crystal	space group	case	method	result
Ag₆AlSb	Pmm2, orthorhombic	-1% uniaxial strain along [010]	PBE	electronic density of states near the Fermi level (within about 0.2 eV) 0.282 states/eV per atom; strain energy E_s 0.261 meV atom⁻¹; uniaxial tensile stress (negative in compression) -0.439 GPa
ordered ZnS₀.₈Te₀.₂	R-3m, rhombohedral	-	PBEsol	electronic density of states near the Fermi level (within about 0.2 eV) 0.155 states/eV per atom
L10 PtZn	P4/mmm, tetragonal	-3.6% biaxial strain in the (001) plane	PW91	electronic density of states near the Fermi level (within about 0.2 eV) 0.257 states/eV per atom; average v_F 10.96 10⁵ m/s
HfSrTe₆	-	atomically thin sheet	AM05	electronic density of states near the Fermi level (within about 0.2 eV) 0.369 states/eV per atom
AgGaHg₂Y₄	R-3m, rhombohedral	-	r2SCAN+SOC	electronic density of states near the Fermi level (within about 0.2 eV) 0.721 states/eV per atom
MoNb	Cmmm, orthorhombic	-	PBEsol	electronic density of states near the Fermi level (within about 0.2 eV) 0.606 states/eV per atom; average v_F 7.884 10⁵ m/s
Ba₂BiO₆Ta	P4/mmm, tetragonal	-	SCAN	electronic density of states near the Fermi level (within about 0.2 eV) 0.101 states/eV per atom
A15 Nb₃Pt	Pm-3n, cubic	+2% uniaxial strain along [110], other dimensions held	PBEsol	electronic density of states near the Fermi level (within about 0.2 eV) 1.232 states/eV per atom; strain energy E_s 6.285 meV atom⁻¹; uniaxial tensile stress (negative in compression) 6.404 GPa